Crystal  Space group  Theory  Remark  E_mix (ref. PtB and AuB, both I4/mmm) [meV/atom]
PtAuB₂  F222, #22  GGA-PBEsol  doubtful: the cell and its end members may not have kept one structure  69.12